crystal & space group & functional & result \\
\hline
NiCr2ZrO6 & Pca21 & r2SCAN+U & largest site-resolved magnetic moment 2.42 μB; saturation magnetization 0.00 T; energetic preference for ferromagnetism over the lowest-lying alternative ordering -27 meV per magnetic atom \\
Fe2GeS4 & P-42m & r2SCAN+rVV10 & net magnetization 0.00 μB per atom \\
YMn2Co3 & P6/mmm & r2SCAN & shear modulus μ 54 GPa; elastic modulus (E) 141 GPa \\
ZnCrTiSe$_3$S & P3m1, trigonal & r2SCAN+rVV10 & volume 20.2 A^3/atom \\